Simulation summary

monoclinic zirconium(IV) oxide, v$_\text{O}$–Nb$_\text{Zr}$ pair, spin-1 defect with charge -1, at the oxygen site surrounded by 4 zirconium atoms at an average of 2.21 Å, symmetry close to C1 | r²SCAN on HSE06 geometries | total spin-up minus spin-down population of the Nb atoms 1.39 electrons | total spin-up minus spin-down population of the O atoms 0.41 electrons | total spin-up minus spin-down population of the Zr atoms 0.19 electrons